DFT results

crystal & symmetry & case & method & remark & surface energy σ [J/m²] \\
\hline
tetragonal Sc₅Te & P4/mmm, no. 123 & (001) surface & DFT (r2SCAN) & - & 0.5 \\
tetragonal BaAg₂GeTe₄ & I4̄2m, no. 121 & (301) surface & DFT (r2SCAN) & perhaps lowered by a distortion & 0.3 \\
Zn2Si2SbAs3 & C2 & (30-1) surface & r2SCAN+rVV10 & - & 0.9 \\
CrB-type tantalum monoboride & - & (041) surface & DFT (r2SCAN) & - & 3.6 \\
Mn2ScO5 & Cmcm & (100) surface & DFT (r2SCAN) & - & 0.8 \\
hexagonal HfSe & P6̄m2, no. 187 & (101̄0) surface & DFT (r2SCAN) & - & 1.6 \\
tetragonal cadmium diarsenide & I4₁22, no. 98 & (110) surface & DFT (r2SCAN) & - & 0.6 \\
tetragonal YIn₂Pb & P4/mmm, no. 123 & (101) surface & DFT (r2SCAN) & - & 0.7 \\
LaSbO4 & P21/c & (210) surface & DFT (r2SCAN) & - & 1.2 \\
hexagonal Zr₂PbN & P6₃/mmc, no. 194 & (101̄2) surface & DFT (r2SCAN) & - & 1.3 \\
cubic Cs₂KSbBr₆ & Fm3̄m, no. 225 & (110) surface & r2SCAN+rVV10 & perhaps lowered by a distortion & 0.2 \\
tetragonal ZnBeTe₂ & I4̄2d, no. 122 & (102) surface & DFT (r2SCAN) & - & 0.4 \\
InSn3Bi & P21/m & (10-1) surface & RPBE & - & 0.2 \\
Pt3Tl2 & P63/mmc & (0001) surface & DFT (r2SCAN) & - & 0.8 \\
Zr4Rh2N & Fd-3m & (100) surface & DFT (r2SCAN) & - & 2.0 \\
monoclinic ZnBe₂Te₃ & Cc, no. 9 & (221̄) surface & DFT (r2SCAN) & - & 0.5 \\
SmPtSi & I41md & (103) surface & DFT (r2SCAN) & - & 1.5 \\
orthorhombic ordered Mg₀.₇₅Cd₀.₂₅Se & Pmn2₁, no. 31 & (100) surface & r2SCAN+rVV10 & - & 0.6 \\
orthorhombic V₅GeSi₂ & Fmmm, no. 69 & (133) surface & DFT (r2SCAN) & - & 2.4 \\
SrAl2As2O7 & R32 & (0001) surface & DFT (r2SCAN) & - & 0.8 \\
tetragonal Sc₂GeO₂ & I4/mmm, no. 139 & (101) surface & DFT (r2SCAN) & perhaps lowered by a distortion & 0.5 \\
CaPb(BO3)2 & R-3 & (01-12) surface & DFT (r2SCAN) & - & 0.8 \\
Ca3SbBO3 & P63/mmc & (10-12) surface & DFT (r2SCAN) & - & 1.0 \\
tetragonal Fe₇Ga & I4/mmm, no. 139 & (100) surface & DFT (r2SCAN) & - & 2.3 \\